| compound | symmetry | functional | result |
|---|---|---|---|
| monoclinic Nb2SrBa2O8 | P21/c, No. 14 | DFT (r2SCAN) | magnetic moment per atom 0.0 μB per atom |
| monoclinic CrO2Cl2 | P21, No. 4 | DFT-PBE | atomic volume 30 Å³/atom |
| tetragonal GaPtMn2 | I-4m2, No. 119 | DFT-PBE | computed electronic band gap 0.0 eV |
| cubic CuLiS | P-43m, No. 215 | hybrid DFT (HSE06) | atomic volume 15 Å³/atom |
| TcCo2RhP2 | Pmn21 | r²SCAN+rVV10 | calculated density 9.05 g/cc; crystal binding energy relative to isolated atoms 5.49 eV atom⁻¹; total density of states (TDOS) at E_F 0.508 per eV per atom |
| ZnI3Br | I4122 | DFT-PBE | atomic volume 162 Å³/atom |
| monoclinic CoMnO4H | Pm, No. 6 | DFT (r2SCAN) | bulk modulus 206 GPa |
| cubic LiCsSO4 | F-43m, No. 216 | r²SCAN0 | computed minimum direct band gap 8.20 eV; calculated density 3.35 g/cc |